Calculated properties

At the ωB97M-V/SMD//B3LYP-D4 level, the aqueous oxidation of the Si-H bond of Si(OSiH3)(SiH3)(OH)-H (a cluster model of silicon with oxygen) by HO2⁻ (3 further explicit waters, etchant at 1 mol/L, multistep oxidation) (remark: this method missed its lab check; the change with temperature is unreliable; probably too high, as this functional overestimates saddles with a long O-O bond) shows a Gibbs energy barrier at 80 °C (largest rise from the reactants or any minimum reached first) of 60.3 kJ/mol and a log10 of the Eyring rate per bond in s⁻¹ (80 °C, 1 mol/L of etchant) of 3.9.
At the ωB97M-V/SMD//B3LYP-D4 level, the aqueous oxidation of the Ge-Ge bond of GeH(GeH3)(OH)-GeH3 (a cluster model of germanium) by peracetic acid (3 further explicit waters, etchant at 1 mol/L, multistep oxidation) (remark: this method missed its lab check; the change with temperature is unreliable; probably too high, as this functional overestimates saddles with a long O-O bond; ωB97M-V's barriers for Ge and SiGe are far above those from measured etch rates) shows a Gibbs energy barrier at 80 °C (largest rise from the reactants or any minimum reached first) of 116.1 kJ/mol and a log10 of the Eyring rate per bond in s⁻¹ (80 °C, 1 mol/L of etchant) of -4.3.
According to ωB97M-V/SMD//B3LYP-D4, Si–Ge bond cleavage by aqueous HF2⁻ in Si(OSiH3)(GeH3)2-GeH3 (a cluster model of SiGe beneath its native oxide) (3 further explicit waters, etchant at 1 mol/L, associative path) (remark: this method missed its lab check; the change with temperature is unreliable; rough, as its top isn't a saddle; ωB97M-V's barriers for Ge and SiGe are far above those from measured etch rates) has a Gibbs energy barrier at 80 °C (largest rise from the reactants or any minimum reached first) of 66.1 kJ/mol and a log10 of the Eyring rate per bond in s⁻¹ (80 °C, 1 mol/L of etchant) of 3.1.
At the ωB97M-V/SMD//B3LYP-D4 level, the reaction of the NH2O⁻ anion with Si(GeH3)(OH)2–GeH3 (model compound for SiGe) that cleaves the Si–Ge linkage in water (3 further explicit waters, etchant at 1 mol/L, associative path) (remark: this method missed its lab check; the change with temperature is unreliable; ωB97M-V's barriers for Ge and SiGe are far above those from measured etch rates) shows a Gibbs energy barrier at 80 °C (largest rise from the reactants or any minimum reached first) of 39.1 kJ/mol and a log10 of the Eyring rate per bond in s⁻¹ (80 °C, 1 mol/L of etchant) of 7.1.
At the ωB97M-V/SMD//B3LYP-D4 level, the aqueous cleavage of the Si-O bond of Si(OSiH3)2(OH)-OSiH3 (a cluster model of SiO2) by H2F3⁻ (3 further explicit waters, etchant at 1 mol/L, associative path) (remark: this method missed its lab check; the change with temperature is unreliable) shows a Gibbs energy barrier at 80 °C (largest rise from the reactants or any minimum reached first) of 55.8 kJ/mol and a log10 of the Eyring rate per bond in s⁻¹ (80 °C, 1 mol/L of etchant) of 4.6.
At the ωB97M-V/SMD//B3LYP-D4 level, Ge-O bond breaking by H3PO4(aq) in a cluster model of germanium (Ge(GeH3)3-OH) (3 further explicit waters, etchant at 1 mol/L, associative path) (remark: this method missed its lab check; the change with temperature is unreliable; rough, as its top isn't a saddle) shows a Gibbs energy barrier at 80 °C (largest rise from the reactants or any minimum reached first) of 60.0 kJ/mol, a log10 of the Eyring rate per bond in s⁻¹ (80 °C, 1 mol/L of etchant) of 4.0, a Gibbs energy barrier at 160 °C (largest rise from the reactants or any minimum reached first) of 75.8 kJ/mol and a log10 of the Eyring rate per bond in s⁻¹ (160 °C, 1 mol/L of etchant) of 3.8.
According to ωB97M-V/SMD//B3LYP-D4, the aqueous oxidation of the Si-As bond of Si(OH)3-AsH2 (a cluster model of arsenic-doped silicon) by H2O2 (3 further explicit waters, etchant at 1 mol/L, multistep oxidation) (remark: this method missed its lab check; the change with temperature is unreliable) has a Gibbs energy barrier at 80 °C (largest rise from the reactants or any minimum reached first) of 107.8 kJ/mol and a log10 of the Eyring rate per bond in s⁻¹ (80 °C, 1 mol/L of etchant) of -3.1.
At the ωB97M-V/SMD//B3LYP-D4 level, the aqueous oxidation of the Si-Si bond of SiH2-Si on an edge of a ten-atom cage cut from silicon and capped with H, as on a (100) face (a cluster model of silicon) by peracetic acid (3 further explicit waters, etchant at 1 mol/L, one-step oxidation) (remark: this method missed its lab check; the change with temperature is unreliable) shows a Gibbs energy barrier at 80 °C (largest rise from the reactants or any minimum reached first) of 130.4 kJ/mol and a log10 of the Eyring rate per bond in s⁻¹ (80 °C, 1 mol/L of etchant) of -6.4.
According to ωB97M-V/SMD//B3LYP-D4, the aqueous cleavage of the Al-O bond of Al(OH)2(H2O)-OSi(OH)3 (a cluster model of a silicate of Al) by acid hydrolysis with H3O⁺ (3 further explicit waters, etchant at 1 mol/L, hydrolysis) (remark: this method missed its lab check; the change with temperature is unreliable; the metal has fewer neighbors than in many solids, so may react far more easily than its film; the metal may hold too few waters; ωB97M-V's barriers on metals are below measured ones; forms with a further bridge, which can be much lower, were left out) has a Gibbs energy barrier at 80 °C (largest rise from the reactants or any minimum reached first) of 39.3 kJ/mol, a log10 of the Eyring rate per bond in s⁻¹ (80 °C, 1 mol/L of etchant) of 7.1, a Gibbs energy barrier at 160 °C (largest rise from the reactants or any minimum reached first) of 50.9 kJ/mol and a log10 of the Eyring rate per bond in s⁻¹ (160 °C, 1 mol/L of etchant) of 6.8.
At the ωB97M-V/SMD//B3LYP-D4 level, the aqueous cleavage of the Si-O bond of Si(OSi(OH)3)2F-OSi(OH)3 (a cluster model of SiO2) by HF2⁻ (3 further explicit waters, etchant at 1 mol/L, associative path) (remark: this method missed its lab check; the change with temperature is unreliable) shows a Gibbs energy barrier at 80 °C (largest rise from the reactants or any minimum reached first) of 53.6 kJ/mol and a log10 of the Eyring rate per bond in s⁻¹ (80 °C, 1 mol/L of etchant) of 4.9.
According to ωB97M-V/SMD//B3LYP-D4, Si–N bond cleavage in Si(OH)3-NHSi(CH3)3 (a cluster model of SiCN) by F⁻ in aqueous solution (3 further explicit waters, etchant at 1 mol/L, associative path) (remark: this method missed its lab check; the change with temperature is unreliable; ωB97M-V's Si-N barriers are far below those from measured etch rates) has a Gibbs energy barrier at 80 °C (largest rise from the reactants or any minimum reached first) of 82.0 kJ/mol and a log10 of the Eyring rate per bond in s⁻¹ (80 °C, 1 mol/L of etchant) of 0.7.
At the ωB97M-V/SMD//B3LYP-D4 level, the reaction of the H2PO4⁻ anion with Si(OSiH3)2F–OSiH3 (model compound for SiO2) that cleaves the Si–O linkage in water (3 further explicit waters, etchant at 1 mol/L, associative path) (remark: this method missed its lab check; the change with temperature is unreliable) shows a Gibbs energy barrier at 80 °C (largest rise from the reactants or any minimum reached first) of 54.1 kJ/mol, a log10 of the Eyring rate per bond in s⁻¹ (80 °C, 1 mol/L of etchant) of 4.9, a Gibbs energy barrier at 160 °C (largest rise from the reactants or any minimum reached first) of 70.7 kJ/mol and a log10 of the Eyring rate per bond in s⁻¹ (160 °C, 1 mol/L of etchant) of 4.4.